Simulation summary

| crystal | symmetry | system | method | maximum minus minimum axial CTE (300–1000 K, uMLIP MD) [ppm/K] |
|---|---|---|---|---|
| Sc₆Ni₁₅Si₇ | R3m | temperature: 1000 | PET-OMat | 1.7 |